Task: estimate the TASK on r²SCAN geometries result for α-Ga2O3 (R-3c) doped with Zr on 1.56% of the Ga sites (6.5×10²⁰ cm⁻³) (regularly spaced neutral dopants, constrained to the pristine r2SCAN cell, no SO coupling) (remark: the same calculation in HSE06 missed its lab check).
Answer: optical effective mass m*_opt from rigidly filling the undoped host's conduction band with as many electrons 0.388 m₀ and unscreened plasma frequency ħω_p (rigid-band model of the undoped host, same electron density) 1.52 eV

Q: What does TASK on r²SCAN geometries give for F-43m AlP containing 7.6×10²⁰ cm⁻³ of Be_Al defects (3.12% of Al sites) (regularly spaced neutral dopants, constrained to the pristine r2SCAN cell, no SO coupling) (remark: the same calculation in HSE06 missed its lab check)?
A: The m_opt (pristine host, rigid-band model, equal hole density) is 0.631 m₀ and the unscreened Drude plasma frequency of the pure host with equivalent rigid-band hole doping is 1.29 eV.

Q: What does LAK on r²SCAN geometries give for F-43m AlSb containing 5.4×10²⁰ cm⁻³ of Te_Sb defects (3.12% of Sb sites) (ordered neutral dopants, r2SCAN+rVV10 lattice parameters of the pristine host, spin-orbit coupling neglected) (remark: the same calculation in HSE06 missed its lab check)?
A: The optical effective mass m*_opt from rigidly filling the undoped host's conduction band with as many electrons is 0.415 m₀ and the unscreened plasma frequency ħω_p (rigid-band model of the undoped host, same electron density) is 1.33 eV.

Task: estimate the r²SCAN result for GaP:S (F-43m, [S] = 1.5×10²¹ cm⁻³, 6.25% of the P sublattice) (regularly spaced neutral dopants, constrained to the pristine r2SCAN cell, no SO coupling) (remark: the same calculation in HSE06 missed its lab check; the sampled k-points may miss some valleys).
Answer: optical effective mass m*_opt of the dopant-free host with as many extra electrons and a uniform neutralizing background 0.401 m₀ and bare plasma energy of the jellium-doped host at the same electron density 2.30 eV

Task: estimate the LAK on r²SCAN geometries result for α-Ga2O3 (R-3c) with Ge on 6.25% of the Ga sites (2.6×10²¹ cm⁻³) (periodic array of neutral dopants, at the undoped r2SCAN lattice, no spin-orbit coupling) (remark: the same calculation in HSE06 missed its lab check).
Answer: optical effective mass m*_opt from rigidly filling the undoped host's conduction band with as many electrons 0.533 m₀ and unscreened plasma frequency ħω_p (rigid-band model of the undoped host, same electron density) 2.59 eV

Q: What does LAK on r²SCAN geometries give for BP:Si (F-43m, [Si] = 1.3×10²¹ cm⁻³, 3.12% of the B sublattice) (regularly spaced neutral dopants, constrained to the pristine r2SCAN cell, no SO coupling) (remark: the same calculation in HSE06 missed its lab check)?
A: The optical effective mass m*_opt from rigidly filling the undoped host's conduction band with as many electrons is 0.416 m₀ and the unscreened plasma frequency ħω_p (rigid-band model of the undoped host, same electron density) is 2.11 eV.

Task: estimate the TASK on r²SCAN geometries result for GaAlAs2 (P-4m2) with a substitutional Cd concentration of 6.8×10²⁰/cm³ (6.25% of Al lattice sites) (neutral dopants arranged periodically in an ordered alloy, fixed undoped r2SCAN cell, without spin-orbit interaction) (remark: the same calculation in HSE06 missed its lab check).
Answer: m_opt (pristine host, rigid-band model, equal hole density) 0.479 m₀ and unscreened Drude plasma frequency of the pure host with equivalent rigid-band hole doping 1.40 eV

Task: estimate the LAK on r²SCAN geometries result for InAlP2 (P-4m2) with Te on 1.56% of the P sites (3.4×10²⁰ cm⁻³) (ordered alloy, periodic array of neutral dopants, at the undoped r2SCAN lattice, no spin-orbit coupling) (remark: the same calculation in HSE06 missed its lab check).
Answer: optical effective mass m*_opt from rigidly filling the undoped host's conduction band with as many electrons 0.452 m₀ and unscreened plasma frequency ħω_p (rigid-band model of the undoped host, same electron density) 1.02 eV

Task: estimate the HSE06 on r²SCAN geometries result for AlAs (F-43m) with Te on 1.56% of the As sites (3.4×10²⁰ cm⁻³) (periodic array of neutral dopants, at the undoped r2SCAN lattice, no spin-orbit coupling) (remark: this method missed its lab check).
Answer: optical effective mass m*_opt from rigidly filling the undoped host's conduction band with as many electrons 0.366 m₀ and unscreened plasma frequency ħω_p (rigid-band model of the undoped host, same electron density) 1.13 eV

Task: estimate the r²SCAN result for Si3Ge (P-4m2) with a substitutional In concentration of 3.8×10²⁰/cm³ (3.12% of Ge lattice sites) (neutral dopants arranged periodically in an ordered alloy, fixed undoped r2SCAN cell, without spin-orbit interaction) (remark: the same calculation in HSE06 missed its lab check).
Answer: m_opt (pristine host, rigid-band model, equal hole density) 0.324 m₀ and unscreened Drude plasma frequency of the pure host with equivalent rigid-band hole doping 1.27 eV

Q: What does HSE06 on r²SCAN geometries give for AlP:Zn (F-43m, [Zn] = 1.5×10²¹ cm⁻³, 6.25% of the Al sublattice) (regularly spaced neutral dopants, constrained to the pristine r2SCAN cell, no SO coupling) (remark: this method missed its lab check)?
A: The m_opt (pristine host, rigid-band model, equal hole density) is 0.638 m₀ and the unscreened Drude plasma frequency of the pure host with equivalent rigid-band hole doping is 1.81 eV.

Task: estimate the r²SCAN result for F-43m AlAs containing 6.8×10²⁰ cm⁻³ of Zn_Al defects (3.12% of Al sites) (regularly spaced neutral dopants, constrained to the pristine r2SCAN cell, no SO coupling) (remark: the same calculation in HSE06 missed its lab check).
Answer: m_opt (pristine host, rigid-band model, equal hole density) 0.552 m₀ and unscreened Drude plasma frequency of the pure host with equivalent rigid-band hole doping 1.31 eV